Compound, Symmetry, System, Method, Remark, Result
O at the Ir(111)/β-Si3N4(0001) coincidence interface, -, "most stable solute position, Γ = 1/1.60 atoms/nm², 25:3 interface supercell, twisted by 30°, Si3N4 lattice strained 3.2% and 3.2%", r²SCAN, "an idealized interface, with no sites tried inside the Si3N4", d_min(O-Si) at the O solute 1.63 Å; d_min(O-Ir) at the O solute 2.00 Å; O solute charge from Bader analysis -1.34 e; magnetic moment of the O solute (Hirshfeld) 0.00 μ_B; Voronoi volume V_V of solute O 13.4 Å3
low-density a-InGaZnO4 model with ρ = 4.75 g·cm⁻³, -, "O atom (bonded to 1 In, 1 Ga and 1 Zn; 3.31 Å from the defect) at an O vacancy (charge +2; the missing O was bonded to 2 In and 1 Ga; nearest metals In at 2.1 Å, In at 2.3 Å, Ga at 2.7 Å, Ga at 3.3 Å and Ga at 3.9 Å)", LAK on r²SCAN geometries, such values missed their lab check; a learned potential made the glass, ¹⁷O quadrupolar coupling constant C_Q 4.37 MHz
AuAl, P21/m, "off-center Cl on Au's site, the 2e Au site whose nearest neighbor is Al at 2.59 Å, cell with β = 92°", LAK + defect scattering theory, not checked against measurements, direction-averaged residual resistivity per atomic percent in the dilute limit 22.2 μΩ cm per at.%
"*NH2 + *O → *NH + *OH on MoSi2(10-11) (hexagonal, Si-terminated)", -, -, harmonic transition-state theory on rev-vdW-DF2, this method missed its lab check on barriers, "log10 of the forward rate constant in site⁻¹ s⁻¹ at 200 °C and unit coverages 2.5; log10 of the forward rate constant in site⁻¹ s⁻¹ at 300 °C and unit coverages 4.5; log10 of the forward rate constant in site⁻¹ s⁻¹ at 400 °C and unit coverages 5.9; log10(k_rev/s⁻¹) at 300 °C, per site at unit coverages 8.0"
"CH4 over fluorinated c-Y2O3(111) (bixbyite, 3.1 F_br per nm²)", -, associative (non-dissociative) adsorption at 0.52 nm⁻², rev-vdW-DF2//r²SCAN+rVV10, not checked against measurements, "electronic adsorption energy ΔE_ads, exothermic negative -0.25 eV"
a-In-Ga-Zn-O (In:Ga:Zn = 1:1:4) containing an H_i defect, -, "number of atoms: 156, sample index: 6", HSE06, a learned potential made the glass; not checked against measurements; the RPA puts such levels lower in energy, "thermodynamic transition level (+1/-1) below E_C (most favorable site per charge state, only hydride configurations at q = -1) -0.82 eV; (+1/-1) charge transition level below the conduction band minimum, between the most stable site of each charge state -0.68 eV"
Zn_4 cluster on the clean Ti-terminated TiN(111) surface, -, no reaction with the surface, GGA-PBEsol, "the same calculation in r2SCAN+rVV10 missed its lab check; a larger cell may hold a lower, longer shape; the program warned about an electronic state; the slab's magnetism may be an artefact", energy of the heaped or upright form less the flat-lying form 1.02 eV
"Si-F hydrolysis of SiH(SiH3)2-F by H2O (halogen-etched Si cluster model, aqueous)", -, "+3 explicit H2O, pure H2O, associative", LC-ωPBE-D3(BJ)/SMD//B3LYP-D4, this method missed its lab check, G(reactant complex) − G(separated reactants) at 25 °C 18.1 kJ mol⁻¹; ΔG of the adduct intermediate with respect to the separate reactants at 25 °C 65.4 kJ mol⁻¹; Gibbs free energy of the product complex relative to the separated reactants at 25 °C 23.3 kJ mol⁻¹
hydrolysis of the Si–O bond in the SiO2 cluster model Si(OH)3-OSiH3 by H2O in aqueous solution, -, "+3 explicit H2O, pure H2O, associative", PBE0-D3(BJ)/SMD//B3LYP-D4, this method missed its lab check; the change with temperature is unreliable, decadic logarithm of the Eyring–Polanyi rate per bond in s⁻¹ at 80 °C in neat water -0.6; decadic logarithm of the Eyring–Polanyi rate per bond in s⁻¹ at 160 °C in neat water 0.1
H2S on the P-dimer-terminated InP(100)-(2×2) surface with one H on each dimer, -, associative (non-dissociative) adsorption at 0.72 nm⁻², rev-vdW-DF2//r²SCAN+rVV10, not checked against measurements, "electronic adsorption energy ΔE_ads, exothermic negative -0.34 eV"
bare wurtzite ZnO(10-10), -, "recoil ejection of O from the surface, outermost O atom with 3 O-Zn bonds to the surface, recoil along the outward surface normal, 1.34 nm² cell, 0 K", r²SCAN molecular dynamics, not checked against measurements, recoil energy threshold 6.89 eV; E_th(recoil)/E_removal(frozen atoms) 1.10
a-SiO2 with an OH site density of 4.1 sites/nm², -, "reaction O-[C5H13O2Si]* + HfI4 → O-HfI3* + [C5H13O2Si]I at a full inhibitor layer of trimethoxy(propyl)silane (bound by Si(nPr)(OMe)3 + H* → SiC5H13O2* + CH4O; 2.8 per nm²), supercell area 1.45 nm², p_gas = 10 Pa", transition-state theory on optB88-vdW//r²SCAN+rVV10, not checked against measurements; a higher saddle may lie on the way; an unconfirmed saddle; one patch of a glass that a learned potential made; the slab has a lower form; with estimated vibrations, decadic logarithm of the rate coefficient in s⁻¹ for reaction out of the adsorbed state at 250 °C -16.2
the reaction SiCl2* → SiCl* + Cl* on Ru(0001), -, -, optB88-vdW//rev-vdW-DF2, not checked against measurements, ΔE_rxn (species adsorbed separately) -0.77 eV
monoclinic (P21/c) Hf0.5Zr0.5O2 with C on 12.5% of the cation sites, -, "stress-free, one quasi-random Hf14Zr14C4O64 cell", r²SCAN+rVV10, -, average low-frequency dielectric constant at constant strain 15.7; lowest principal clamped static permittivity ε^S 14.6; intermediate principal static dielectric constant at constant strain 15.6; largest principal static dielectric constant at fixed strain 16.9
Ga3≡N• dangling bond near the Si3N4/polar GaN interfaces, -, "0.9 Å into the GaN from interface 2, the N face, (000-1), of GaN against Si3N4, total charge 0, reaction: N-H → bare N + H on a nearby anion", r²SCAN, one path at one site in one model; not checked against measurements, "forward barrier height 0.45 eV; reverse barrier 0.32 eV; reaction energy, ΔE 0.13 eV"
"free-standing h-BN monolayer with one hexagonal ring removed and its 6 rim atoms each terminated with one H, plus one Ga adatom", -, -, rev-vdW-DF2 on r²SCAN+rVV10 geometries, the same calculation in r2SCAN+rVV10 missed its lab check, "binding energy at the most stable site, relative to the free atom (positive = bound) 0.58 eV; relative energy of the permeation transition state (reference: isolated atom) 0.46 eV; energy at the most stable site relative to an adatom on the pristine sheet -0.27 eV; transition-state energy for passing through the sheet, relative to an adatom on the pristine sheet 0.77 eV"